Simulation summary

PBEsol ΔSCF on r²SCAN geometries run on alpha-quartz silicon dioxide, Mg–Ge defect pair (Mg_Si–Ge_Si), charge -2, atom: Mg with 4 O at 1.88 to 1.92 Å, part of the defect (remark: such values missed their lab check, which had only other elements; the frozen core may make Mg's shifts 10 to 20% too large) finished: Mg 2p core-level binding energy shift relative to substitutional Mg on the Si site in charge state -2 = 0.10 eV
PBEsol ΔSCF on r²SCAN geometries run on periclase (magnesia), H–Al defect pair (H_i–Al_Mg), charge 0, atom: Mg with 1 H at 1.72 Å and 6 O at 2.04 to 2.60 Å, 1.7 Å from the defect (remark: such values missed their lab check, which had only other elements; the frozen core may make Mg's shifts 10 to 20% too large) finished: Mg 2p core-level shift relative to the perfect crystal = -0.18 eV